Be3MgO4 (I-42m) by GGA-PBE (remark: doubtful) => directionally averaged hole effective mass (harmonic mean) 1.102 m_e